Task: estimate the r²SCAN result for La3Ni2P2N3 in I4/mmm, no. 139.
Answer: 400–700 nm absorption cross section per volume of a sphere in water in the small-particle limit 10 μm²/μm³ and 700–1350 nm absorption cross section per volume of a sphere in water in the small-particle limit 12 μm²/μm³

Q: What does r²SCAN give for CaAu2In5 in Immm, no. 71?
A: The minimum gold–indium bond distance d_min is 2.73 Å and the minimum calcium–gold bond distance d_min is 3.24 Å.

Task: estimate the r2SCAN+U+rVV10 shifted to the HSE06 gap result for K2Co(C2O4)2·6H2O in P21/c.
Answer: refractive index in the long-wavelength limit 1.55, clamped-ion dielectric permittivity ε(∞) 2.40, 589 nm refractive index 1.57, Δn(λ → ∞) 0.108, birefringence at 589 nm 0.116 and V-number 50

Task: estimate the r2SCAN+U result for K2CeAlSi4O12 in C2/c.
Answer: energy offset ΔE to the next same-spin valence band 0.00 eV

Q: What does r²SCAN give for Ti3Ni4Al2 in P-3m1, no. 164?
A: The λ at the reflectance dip is 660 nm and the reflectance at the dip minimum is 46 %.

Q: What does r²SCAN give for NiRhIr2 in C2/m, no. 12?
A: The average Bader volume of Ni is 10.1 Å^3, the average Bader volume of Rh is 13.5 Å^3 and the average Bader volume of Ir is 14.9 Å^3.

Q: What does r2SCAN+rVV10 give for Sc6Sb5Te in C2/m, no. 12?
A: The per-atom electron population of the occupied Sc(3d) states is 1.8, the occupied Sc 3d band center relative to the Fermi level is -2.62 eV, the per-atom electron population of the occupied Sb(5s) states is 1.6, the occupied Sb 5s band center relative to the Fermi level is -9.73 eV, the per-atom electron population of the occupied Sb(5p) states is 4.0 and the occupied Sb 5p band center relative to the Fermi level is -2.86 eV.

Task: estimate the r²SCAN result for KNaCuF6 in P312, no. 149.
Answer: electron band mass 42.00 m_e

Task: estimate the HSE result for C22H15ClN2 in P-1, no. 2.
Answer: theoretical electronic band gap 3.37 eV

Q: What does r²SCAN give for NiPd in Pmma?
A: The crystal density is 10.5 g/cm3.

Task: estimate the r²SCAN result for Li4PbPdO6 in C2, no. 5.
Answer: K0 90 GPa

Q: What does r2SCAN+rVV10 give for Er6MnTe2 in P-62m, no. 189 (remark: metallic, and in good metals electrons carry most of the heat)?
A: The bulk-to-shear modulus ratio is 1.71, the longitudinal speed of sound is 3.43 km s⁻¹, the shear wave velocity is 1.97 km s⁻¹, the average sound speed v_avg is 2.19 km s⁻¹, the characteristic Debye temperature Θ is 220 K and the lower limit of lattice thermal conductivity is 0.47 W/m-K.

Q: What does r2SCAN+U give for NaTiVCl6 in C2/c, no. 15?
A: The mean atomic volume is 23.7 Å3/atom.

Q: What does r²SCAN give for Ca3YS4 in Cmmm, no. 65?
A: The reflectance at a wavelength of 450 nm is 10 %, the reflectance at a wavelength of 550 nm is 6 %, the reflectance at a wavelength of 633 nm is 3 % and the reflectance at a wavelength of 650 nm is 2 %.

Task: estimate the r2SCAN+rVV10 result for KCaCuCl4 in P2_1/m, no. 11.
Answer: modulus of the calcium nuclear quadrupole coupling e²Qq/h 2.25 MHz, frequency of the uppermost Ca NQR line 0.450 MHz, Vzz(Cu) -0.74 ×10²¹ V/m², η of the EFG at Cu 0.90, modulus of the copper nuclear quadrupole coupling e²Qq/h 3.94 MHz and frequency of the uppermost Cu NQR line 2.22 MHz

Task: estimate the r2SCAN+rVV10 result for ordered Rb0.5K0.5AgBr2 in I222, no. 23.
Answer: Vzz(Rb) 1.67 ×10²¹ V/m², η of the EFG at Rb 0.21, modulus of the rubidium nuclear quadrupole coupling e²Qq/h 5.40 MHz, frequency of the uppermost Rb NQR line 2.72 MHz, Vzz(K) 0.72 ×10²¹ V/m² and η of the EFG at K 0.62